Simulation summary

crystal & space group & functional & lowest direct excitonic transition energy from G₀W₀ and the Bethe–Salpeter equation [eV] & theoretical excitonic binding energy entering the optical bandgap [eV] \\
\hline
Ca3Nb4O12F2 & No. 166 & G0W0 with the Bethe-Salpeter equation (from r2SCAN) & 4.04 & 0.73 \\
gurimite (Ba3V2O8) & - & G0W0 with the Bethe-Salpeter equation (from r2SCAN) & 4.22 & 2.12 \\
alpha-MgSO4 & - & G0W0 with the Bethe-Salpeter equation (from r2SCAN) & 8.85 & 1.05 \\